HSE run on alpha-alumina, hafnium-yttrium pair (HfAl–YAl), charge 0, spin 1/2, about C3 symmetry, nucleus: Al with 6 O at 1.82 to 1.99 Å, 2.9 Å from the atom with the most spin, mean of 3 alike finished: ²⁷Al nuclear quadrupole coupling constant (NQCC) = 3.81 MHz, asymmetry parameter η = 0.56, Voronoi spin population of the atom = 0.002 electrons, s-projected spin magnetization within the atom's PAW sphere = 0.001 electrons, integrated d spin density inside the atomic PAW sphere = 0.001 electrons
DD-PBE0 on HSE06 geometries run on wurtzite aluminum nitride, lithium-yttrium pair (LiAl–YAl), charge -1, spin 1/2, about Cs symmetry, nucleus: Al with 4 N at 1.87 to 1.90 Å, 3.09 Å from the atom with the most spin finished: ²⁷Al nuclear quadrupole coupling constant (NQCC) = -1.70 MHz, Voronoi spin population of the atom = -0.001 electrons